Computed values

Compound & Space group & Functional & Remark & ΔH_mix relative to ZrAu (P4/nmm) and ScAu (P4/nmm) [meV per atom] \\
\hline
ZrSc3Au4 & I4mm & r²SCAN & doubtful: the cell and its end members may not have kept one structure & 43.80 \\